Within r2SCAN, a neutral In vacancy (next to 8 Hf and 4 In) in Hf5In3 [Cmmm] (32-atom cell) is found to have a mean outward shift of the defect site's first shell of neighbours of -0.024 Å and a largest shift of a host atom of 0.060 Å.